- Zr3AlN (Cmcm), Ta at the Zr position (14-fold site), 1 in 18: DFT-HSE06 mean density of states in a window of roughly ±0.4 eV centred on EF 0.412 states/eV per atom
- Zr2Rh25 (I4/mmm), middle pair: DFT (LDA) (remark: doubtful: it includes the strain energy of another functional's geometry) defect–defect interaction energy (negative if attractive) -0.012 eV
- MgIn2Po4(1 0 1) surface (I-42m), 17.1 Å film: HISS (remark: doubtful: it includes the strain energy of another functional's geometry) surface energy per unit area 0.32 J/m²
- ordered Zr0.75Ti0.25S2 (R-3m), two-dimensional (2D) nanosheet, 2 layers: r²SCAN+D3(BJ) theoretical energy band gap 0.92 eV